PBEsol on HSE06 geometries gives S on Si's site next to interstitial Cl in diamond cubic Si (Fd-3m) (charge 0, spin 1/2, about Cs symmetry, nucleus: Si with 4 Si at 2.34 to 2.36 Å, 3.44 Å from the atom with the most spin, mean of 2 alike) a net spin within the atom's Voronoi cell of 0.020 electrons.

DD-PBE0 on HSE06 geometries predicts that the H(i)–H(i) complex in beta-Si3N4 (charge -1, spin 1/2, about Cs symmetry, nucleus: Si with 4 N at 1.70 to 1.74 Å, 3.13 Å from the atom with the most spin) (remark: this charge is never the stable one) has a net spin within the atom's Voronoi cell of 0.032 electrons.

DD-PBE0 on HSE06 geometries predicts that Y on Hf's site next to a vacancy of O in monoclinic HfO2 (P21/c) (charge 0, spin 1/2, on the O site with 3 Hf at a mean 2.08 Å, about C1 symmetry, nucleus: Hf with 6 O at 2.03 to 2.22 Å, with the most spin) has a net spin within the atom's Voronoi cell of 0.290 electrons.

DD-PBE0 on HSE06 geometries predicts that interstitial H next to interstitial O in 4H-SiC (P63mc) (4H polytype, charge 0, spin 1/2, about C1 symmetry, nucleus: Si with 3 C at 1.83 to 1.89 Å and 1 O at 1.87 Å, with the most spin) (remark: this charge is never the stable one) has a net spin within the atom's Voronoi cell of 0.197 electrons.

HSE06 gives interstitial N in α-quartz SiO2 (P3221) (charge -2, spin 1/2, about C1 symmetry, nucleus: Si with 4 O at 1.68 to 1.76 Å and 1 N at 1.73 Å, 1.73 Å from the atom with the most spin) (remark: this charge is never the stable one) a net spin within the atom's Voronoi cell of -0.001 electrons, a Ns↑ − Ns↓ in the atom's PAW sphere of -0.004 electrons, a l = 1 component of the spin population in the atom's PAW sphere of -0.001 electrons and a d-projected spin magnetization within the atom's PAW sphere of 0.005 electrons.